DFT results

Crystal & Space group & Case & Theory & Remark & Result \\
\hline
CO2 adsorbed on the clean Al(111) surface & - & undissociated, 0.91 molecules/nm² & r²SCAN+rVV10 & at best metastable, as a reacted form is lower in r2SCAN+rVV10; some Bader basins are ill defined & Q_Bader(adsorbate), net -1.99 e \\
SiH2Cl2* ⟶ SiH2Cl* + Cl* on a 4.0 nm⁻² Cp-precovered, Si-terminated CoSi2(111) surface & - & lateral cell area: 1.49 nm² & rev-vdW-DF2 & this method missed its lab check on clean surfaces' barriers; the layer has a lower arrangement that the search missed; the barrier may be too low, as DFT didn't follow the whole path & activation barrier relative to the adsorbed reactant 1.73 eV; transition-state energy relative to the gas-phase reactant 1.30 eV \\
amorphous In-Ga-Zn oxide (In:Ga:Zn = 3:2:1) & - & O atom (bonded to 2 In and 1 Ga; 3.57 Å from the defect) at an O vacancy holding one H (charge -1; as H on metal; the missing O was bonded to 2 In, 1 Ga and 1 Zn; nearest metals Ga at 1.6 Å, In at 2.1 Å, In at 2.2 Å, Zn at 2.9 Å and Zn at 3.0 Å) & DFT (r2SCAN) & not checked against measurements; a learned potential made the glass; it may ionize in a larger cell; metals trap two of the electrons, and in HSE06 such forms are almost never as stable as charge +1; without the cell's charged background, about 0.2 eV higher per unit of positive charge; with the core hole its sign may differ & initial-state contribution to the O 1s binding energy shift from the average over O atoms in the defect-free film -0.49 eV; initial-state ΔBE(O 1s) vs. the same atom without the defect 0.14 eV \\
F-containing O vacancy near the interface of Al2O3 on an As-terminated GaAs(001) surface & - & 1.8 Å into amorphous Al2O3 from interface 1, the upper As-terminated GaAs(001) face against Al2O3 & HISS & one site in one model; includes a wider rearrangement of the stack; its depth differs with its charge; not checked against measurements & passivation reaction energy relative to F2 molecules, with the Fermi level at GaAs midgap (negative if exothermic) -4.97 eV; ΔEr of passivation by HF releasing 1/2 H2 (ΔEr < 0 exothermic), EF = midgap of GaAs -1.93 eV \\
Ga-Y codoped zincblende AlN with 12.5% and 12.5% of the cations replaced, respectively & - & unstressed, disorder represented by a single Al36Ga6Y6N48 quasirandom cell & HSE06 on r²SCAN+rVV10 geometries & this method missed its lab check & theoretical band gap Eg (counting any defect levels) 4.15 eV \\
gaseous Fe(chd)(CO)3⁻ & - & doublet, rearranged, anion of: tricarbonyl(1,3-cyclohexadiene)iron & ωB97X-D3(BJ) & - & smallest Fe–C separation 1.770 Å \\
HfO2 & Pca21 & Y on Hf's site next to a vacancy of O, charge +2, spin 1/2, on the O site with 3 Hf at a mean 2.10 Å, about C1 symmetry, nucleus: Hf with 7 O at 2.05 to 2.21 Å, 2.13 Å from the atom with the most spin & hybrid DFT (HSE06) & the electron may be partly the host's own & local spin population from Voronoi analysis -0.020 electrons; spin-up minus spin-down s occupation in the atom's PAW sphere -0.001 electrons; p-projected spin magnetization within the atom's PAW sphere -0.001 electrons; integrated d spin density inside the atomic PAW sphere -0.020 electrons \\
ordered Hf0.5Zr0.5O2 & Pc & N substitutional on O next to an Y substitutional on Hf (N_O–Y_Hf), polar orthorhombic phase, Hf and Zr in alternate (001) planes, charge +2, at a 3-fold site of O, C1 symmetry, local vibrational mode: the only one & DFT (r2SCAN) & its lab check passed, but had no case like this & Δω_harm (¹⁴N → ¹⁵N at the defect N) -20.3 cm⁻¹ \\
hafnon (HfO4Si) & - & P substitutional on Si next to a P substitutional on Si (P_Si–P_Si), ground-state structure at each charge state q & DD-r²SCAN & the pair may not be bound; not checked against measurements & relaxation volume of the defect with charge +2, electron chemical potential at the VBM -3.0 Å³; V_rel (q = +2, EF = CBM) 4.8 Å³; gradient of formation energy against tensile biaxial strain, (001) plane, charge +2, p-type limit (EF at VBM) -9 meV/%; rate of change of the formation energy with uniaxial-stress tensile strain along [100], q = +2, Fermi energy at the valence band edge, lowest value over orientations -5 meV/%; upper limit over orientations of the formation energy vs. tensile strain slope, uniaxial stress along [100], charge +2, Fermi energy at the valence band edge -3 meV/% \\
unsupported ultrathin film of alpha-phase Ga2O3 (corundum, R-3c) consisting of 10 cation layers parallel to (10-10) & - & indices for (a, b, c) = (5.0, 5.0, 13.4) Å, 3 H2O(ads) per 67 Å² on each side & PBEsol on r²SCAN+rVV10 geometries & not checked against measurements & energy relative to the bulk β (C2/m) phase and free H2O at 0 K 111.6 meV per cation; parent-phase energy relative to β (C2/m) 24.7 meV per cation \\
amorphous Ga-Zn oxide (Ga:Zn = 1:1) & - & Zn atom (bonded to 4 O; 3.42 Å from the defect) at an O vacancy holding two H (charge 0; as two H on metals; the missing O was bonded to 1 Ga and 2 Zn; nearest metals Ga at 1.8 Å, Zn at 2.0 Å, Zn at 2.1 Å, Zn at 2.8 Å and Zn at 3.7 Å) & LAK on r²SCAN geometries & such values missed their lab check; a learned potential made the glass & ⁶⁷Zn quadrupole coupling constant (C_Q) -12.4 MHz \\
gas-phase reaction HfCpCl3 + Si(NH2)(OSiH3)3 → Hf(NHSi(OSiH3)3)CpCl2 + HCl & - & second reactant: a molecular model of an amino group on oxide; surface modeled: silicon oxynitride & ωB97X-D3(BJ) & another of the model's groups binds in the highest saddle, which may lie too low & S(TS) − S(separated reactants) at 298 K and 1 bar on the singlet spin surface -260.3 J/(mol K); zero-point energy correction to the activation enthalpy from separated reactants (singlet pathway) 0.0 kJ/mol \\
adsorbate-free Ru (0001) facet & - & surface Ru atom (bonded to 9 Ru, and to I of the adsorbate; level with the adsorbate-free surface's top heavy atom; one of 8 alike) beside intact adsorbed TiI4, θ = 0.99 nm⁻² & r²SCAN on r²SCAN+rVV10 geometries & partly dissociated, with a bond stretched by over 18%; at best metastable, as a reacted form is lower & ground-state Bader charge of Ru -0.01 e; final-state Bader charge of Ru, including the core-hole charge -0.28 e; spread of initial-state Ru 3d5/2 binding-energy shifts over like sites (maximum minus minimum) 0.07 eV \\
Q³ α-cristobalite SiO2(101) surface (4.9 SiOH nm⁻²) & - & band of the O-H stretch of hydrogen-bonded OH bonded to Si (the lower in wavenumber of 2 such; one mode per cell) at the reacting site after the step O-Ru(C5H5)(CO)2* + H2O → O-Ru(OH)(CO)2* + CpH (earlier: RuCpEt(CO)2 binds at O-H and loses Et as C2H6), A_cell = 1.6 nm² & r²SCAN+rVV10 & the product may have lower forms & avg. bond length (stretching bonds) 1.017 Å; Cartesian interatomic force constant along the bond 26.7 eV/Å²; hydrogen-bonding distance r(H···O) 1.50 Å \\
single Mg_Rh defect on a site 4.5 Å under the stepped (211) surface of Rh & - & - & rev-vdW-DF2 & this method missed its lab check on pure metals & formation energy of substitutional Mg on the Rh site (referenced to the elemental solids) -0.59 eV \\
t-Hf0.25Zr0.75O2:Ga (P42/nmc) with 6.25% Ga on the cation sublattice and 1.56% charge-compensating V_O on the O sublattice & - & unstressed, disorder represented by a single Zr23Hf7Ga2O63 quasirandom cell & DFT-PBEsol & the same calculation in r2SCAN+rVV10 missed its lab check & mean strain-clamped static permittivity, electronic plus ionic 49.6; lowest principal low-frequency permittivity at constant strain, electronic plus ionic 20.2; intermediate principal low-frequency dielectric constant at constant strain, ionic plus electronic 56.1; maximum principal static dielectric constant, strain-clamped 72.6 \\